{"compound": "amorphous InGaZnO₄", "system": "O atom (bonded to 1 In, 1 Ga and 2 Zn; 2.91 Å from the defect) at an O vacancy holding one H (charge +1; as H on metal; the missing O was bonded to 1 Ga and 2 Zn; nearest metals Zn at 1.8 Å, Zn at 2.6 Å, Ga at 3.5 Å, Zn at 3.6 Å and Zn at 3.6 Å)", "method": "LAK on r²SCAN geometries", "remark": "such values missed their lab check; a learned potential made the glass; includes a lasting rearrangement of the glass", "¹⁷O quadrupole coupling C_Q (eQV_zz/h) [MHz]": -2.90}
{"compound": "isomerization of the cyclic adsorbate cyclo[CH(O)CHCHCHCH]* to ring-opened CHCHCHCHCHO* on Ir(111)", "method": "optB88-vdW//rev-vdW-DF2", "remark": "not checked against measurements", "surface reaction energy ΔE, each adsorbate in its own cell [eV]": -0.09}
{"compound": "B replacing one Rh atom at a depth of 0.5 Å in Si-terminated RhSi(011) (MnP structure)", "system": "b < a < c setting, B relaxes off-site", "method": "BEEF-vdW on rescaled rev-vdW-DF2 geometries", "remark": "the same calculation in rev-vdW-DF2 missed its lab check on pure metals", "reaction energy of B-for-Rh substitution by BH₃ gas, with 3/2 H₂(g) and solid Rh as by-products [eV]": 2.02, "segregation energy ΔE_seg referenced to a like site 3.3 Å beneath the surface (negative values favour this site) [eV]": -0.64}
{"compound": "a-GaZnO (Ga:Zn = 1:1)", "system": "O atom (of a hydroxyl; neighbours Ga at 1.85 Å (which has 4 O), Zn at 2.03 Å (4 O), Zn at 2.47 Å (3 O); H at 0.977 Å; 0.98 Å from the defect) at interstitial H (charge -1; as a hydroxyl; nearest metals Ga at 2.5 Å, Ga at 2.5 Å, Zn at 2.5 Å, Zn at 2.6 Å and Zn at 2.8 Å)", "method": "HSE06 on r²SCAN geometries", "remark": "such values missed their lab check; a learned potential made the glass; metals trap two of the electrons, and in HSE06 such forms are almost never as stable as charge +1", "¹⁷O quadrupole coupling C_Q (eQV_zz/h) [MHz]": -6.77, "quadrupole asymmetry parameter η": 0.84}